With transition-state theory on r²SCAN+rVV10 (no better than guessing on published processes), we obtain for the initial uptake of MoO2Cl2 with no inhibitor on wurtzite CoO(0001) with 5.7 bridging OH per nm² (a model of cobalt's native oxide) versus amorphous HfO2 with 6.7 OH per nm² (precursor pressure of 10 Pa) (remark: this method missed its lab check on sticking probabilities; first steps on ideal surfaces, not a film's selectivity; one patch of a glass that a learned potential made; this approach missed its lab check on selectivity; uptake on oxidised Co may be too high) a log10 of the uptake rate on oxidised Co over that on HfO2 (250 °C) of 0.0, a log10 of the uptake rate on oxidised Co over that on HfO2 (400 °C) of 0.0 and a log10 of the uptake rate on oxidised Co over that on HfO2 (550 °C) of 0.0.